Computed values

Ba2PtCuSb2 (P-6m2) / DFT-r2SCAN / volume: 30 Å³/atom
PtRh₃Ca₂ (R3̄m), 7.5 GPa / DFT-r2SCAN / change in volume: -4.644 %